GGA-PBEsol predicts that tetragonal HfCa2O4 in I4/mmm, tetragonal has a theoretical direct band gap of 3.704 eV.